First-principles data

MgV2Ru3 (P4/mmm, #123), 99Ru Mössbauer spectrum / r2SCAN / average isomer shift relative to Ru metal -0.03 mm/s